DFT results

formula; symmetry; system; functional; remark; result
CdCl2; R-3m; sheet, 3 layers; r²SCAN+D3(BJ); -; electron affinity 4.0 eV
Ta2C; -; slab model of the (10-10) surface, ~8 Å thick, outermost Ta replaced by Nb; PBE; -; work function 3.3 eV
monoclinic ordered Hf0.5Zr0.5O2; Pc, No. 7; -; HSE06; -; calculated band gap 5.4 eV
A15 Mo3Si; Pm-3n, No. 223; neutral Si-on-Mo antisite, cell size N_atoms = 32; MS2; -; density of states within about 0.4 eV of the Fermi level 0.485 states/eV per atom
WMoSi4; Cmmm; neutral W vacancy, 36-atom cell; PBEsol; -; "mean outward shift of the defect site's first shell of neighbours -0.043 Å; largest shift of a host atom 0.079 Å"
zircon-type LuPO4; I41/amd; Sr substituting for Lu, 1 in 6; PBEsol; -; "lattice constant a 6.865 Å; lattice constant c 6.011 Å; mean distance from the doped site to its 8 nearest neighbours 2.418 Å; change in volume per atom 3.110 %"
SiS2-type BeI2; -; B substitutional on Be, 10% B substitution; PBE+D3(BJ); -; "lattice constant a 5.908 Å; lattice constant b 11.22 Å; lattice constant c 5.975 Å; mean distance from the doped site to its 4 nearest neighbours 2.394 Å; change in volume per atom -0.144 %"
In3PAs2; C2221; -; SevenNet-0 (machine-learned potential); -; "shear modulus (Hill average) 19.69 GPa; Young's modulus (Hill average) 51.77 GPa; Poisson's ratio (Hill average) 0.314; Vickers hardness (empirical estimate) 2.974 GPa; longitudinal speed of sound in a polycrystal 3.765 km/s; transverse speed of sound in a polycrystal 1.960 km/s"
rhombohedral TlAuP2; R3m, No. 160; (11-20) surface plane, thickness t = 6.1 Å; PBE+D3; doubtful: it includes the strain energy of another functional's geometry; surface energy 0.5 J/m²
orthorhombic ScNbGa2Sb2; Amm2, No. 38; (010) surface plane, thickness t = 7.9 Å; PBEsol; -; "mean distance to the nearest neighbour 2.772 Å; distance between the film's outermost nuclei 6.764 Å; shortest distance between two atoms 2.653 Å"
orthorhombic Nb2Si3C5; Imm2, No. 44; -; PBEsol; -; bulk modulus 201 GPa
orthorhombic ordered Sn0.75Si0.25O2; Cmmm, No. 65; neutral Sn vacancy (site 1 of 2), 24-site supercell, all Δμ = 0 relative to the elemental phases; PBEsol; -; formation energy 10.8 eV
LiC6; P6/mmm; -; PBE; -; density of states within about 0.2 eV of the Fermi level 0.169 states/eV per atom
monoclinic GeSiCSn; Cm, No. 8; -; PBE; -; volume 19 Å³ per atom
Ti4InAlC2; P-6m2; neutral Ti-on-In antisite, under -1.5% of biaxial strain in the (0001) plane, 32-atom cell, from the pure elements; LDA; doubtful: it includes the strain energy of another functional's geometry; formation energy 1.2 eV
InGa2PAs2; P3m1; -; PBEsol; -; "lattice constant a 4.045 Å; lattice constant c 9.976 Å"
monoclinic NbWTe4; Cm, No. 8; -; vdW-DF-cx; -; density of states within about 0.2 eV of the Fermi level 0.522 states/eV per atom
cubic WAu7; Im-3m, No. 229; -; PET-OMat-S (machine-learned potential); -; formation energy 0.4 eV per atom
AlN; -; (10-10) surface plane, thickness t = 16.2 Å; PBEsol; -; surface energy 2.3 J/m²
TiTaGe2Si2; C2; (100) surface, 6.4 Å film; WC; doubtful: it includes the strain energy of another functional's geometry; surface energy 1.9 J/m²
MgCdZn2O4; Amm2; (010) surface, 7.9 Å film; r²SCAN+rVV10; doubtful: it includes the strain energy of another functional's geometry; surface energy 2.8 J/m²
tetragonal ZrO2; -; (100) surface plane, thickness t = 7.2 Å; PBE; -; ionization energy 5.8 eV
InGa2Al2Sb2As3; Cm; -; LDA; -; volume 25 Å³ per atom
tetragonal VNbO4; I-4m2, No. 119; (100) surface plane, thickness t = 3.9 Å; r2SCAN; -; magnetic moment 0.3 μB per atom
Pb4SeS3; -; sheet; LDA; doubtful: it includes the strain energy of another functional's geometry; energy of mixing from PbSe and PbS as such sheets 8.343 meV/atom
rhombohedral NiFe; R-3m, No. 166; Pd substitutional on Ni, substitution level 1/16; r2SCAN; -; "density of states within about 0.4 eV of the Fermi level 0.826 states/eV per atom; spin polarisation near the Fermi level -68.26 %; net spin moment of the cell 55.34 μB; largest spin moment on one atom 2.873 μB"
orthorhombic Ti2IrCo2Al; Amm2, No. 38; (010) surface plane, thickness t = 5.6 Å; PBE; -; density of states within about 0.2 eV of the Fermi level 0.911 states/eV per atom
Sr3CrN3; P63/m; (0001) surface, 10.5 Å film; PBE; doubtful; surface energy 0.6 J/m²
GaSb; -; neutral Ga vacancy, cell size N_atoms = 32; PBEsol+D3(BJ); doubtful; "net spin moment of the cell 0.008 μB; largest spin moment on one atom 0.000 μB"
monoclinic Hf2VSe6; C2/m, No. 12; 2D form, 1-layer slab; MACE-MPA-0 (machine-learned potential); doubtful: it includes the strain energy of another functional's geometry; formation energy -1.1 eV per atom
orthorhombic PtPdGeSi; Pmn2_1, No. 31; (100) surface plane, thickness t = 5.3 Å; PBEsol; -; work function 4.7 eV
tetragonal ordered Sn0.5Si0.5O2; I4_1/amd, No. 141; -; HSE06@PBE; -; calculated band gap 4.1 eV